Simulation summary

strontium metaplumbate [I4/mcm, no. 140] by PBEsol (remark: doubtful: the gap is so narrow that the bands may be inverted) => hole conductivity effective mass (directional harmonic mean) 0.605 m_0
HfWCS [P6̄m2, no. 187] by r2SCAN+SOC => near-Fermi-level density of states (DOS, window half-width ≈ 0.2 eV) 0.380 states/eV per atom
Cd₅OTe₄ [I4̄m2, no. 119] by HSE06 => calculated band-gap energy 1.21 eV
YLuH4S4Cl2 [Pm] by AM05 => enthalpy of formation -1.26 eV per atom
magnesium scandium selenide [I4̄2m, no. 121] by r²SCAN => min. optical phonon freq. at Γ (imag. as negative) 66.48 cm-1, relative permittivity ε_r (electronic contribution, averaged over directions) 4.926, n_∞ (orientational average) 2.219, extraordinary minus ordinary refractive index -0.114
CuInSO [C2/m, no. 12] by TM => V/N 17.4 Å³ per atom
Ni₄AlGe₃ [Im3̄m, no. 229] by LDA => near-Fermi-level density of states (DOS, window half-width ≈ 0.4 eV) 0.400 states/eV per atom, shear modulus (VRH average) 33.98 GPa, isotropic Young's modulus in the Voigt–Reuss–Hill (VRH) scheme 95.61 GPa, enthalpy of mixing ΔH_mix from the Pm3̄m end members NiAl and NiGe 1.171 meV/atom, Poisson's ratio (Voigt–Reuss–Hill average) 0.407, longitudinal sound speed in the polycrystalline material 5.105 km/s
B₂Al₂N₃As [Cmm2, no. 35] by MACE-MPA-0 (machine-learned potential) => V/N 10.5 Å³ per atom